Computed values

* hexagonal Na3Sb(10-11) surface, 8.3 Å thick layer: revPBE (remark: doubtful: it includes the strain energy of another functional's geometry) γ_surf 0.28 J/m^2
* lithium niobate-type ZnGeO3(11-20) surface, 7.5 Å thick layer: DFT (PBEsol) γ_surf 1.18 J/m^2
* SrCu4As2(10-10) surface [R-3m], 6.1 Å thick layer: PET-OMat-S (machine-learned potential) γ_surf 0.84 J/m^2
* umangite (Cu3Se2), (100) surface plane, 9.4 Å thick layer: vdW-DF-C09 (remark: doubtful: it includes the strain energy of another functional's geometry) γ_surf 1.39 J/m^2
* reidite (ZrSiO4), (001) surface plane, 13.3 Å thick layer: rigid-ion Morse (force field) γ_surf 1.73 J/m^2
* AlV(11-20) surface [P-6m2], 6.8 Å thick layer: DFT (PBEsol) γ_surf 2.15 J/m^2
* Li3Ag [P63/mmc], (0001) surface, 11.6 Å film: DFT (PBEsol) γ_surf 0.72 J/m^2
* SrZn2Sb2(11-20) surface [P-3m1], 4.5 Å thick layer: SevenNet-0 (machine-learned potential) γ_surf 0.34 J/m^2
* Cd2Hg3Se2Te3(100) surface [Imm2], 4.5 Å thick layer: MACE-MPA-0 (machine-learned potential) γ_surf 0.10 J/m^2
* W3Ag2(010) surface [Fmmm], 4.4 Å thick layer: EAM (force field) γ_surf 1.76 J/m^2
* Ni2Au3Al3 [P4mm], (110) surface, 6.9 Å film: DFT (PBE) (remark: doubtful: it includes the strain energy of another functional's geometry) γ_surf 0.98 J/m^2
* B1 RbCl(001) surface, 16.3 Å thick layer: PBE+D3 (remark: doubtful: it includes the strain energy of another functional's geometry) γ_surf 0.20 J/m^2
* Sn2SSe(11-20) surface [R-3m], 6.2 Å thick layer: DFT (r2SCAN) (remark: doubtful: it includes the strain energy of another functional's geometry) γ_surf 0.49 J/m^2
* α-GeTe [R3m], (11-20) surface, 8.3 Å film: PW91 (remark: doubtful: it includes the strain energy of another functional's geometry) γ_surf 0.18 J/m^2
* VMoNi4(100) surface [C2/m], 8.4 Å thick layer: PET-OMat-S (machine-learned potential) γ_surf 2.34 J/m^2
* L11 PtCu(10-10) surface, 6.3 Å thick layer: PET-OMat-S (machine-learned potential) γ_surf 1.83 J/m^2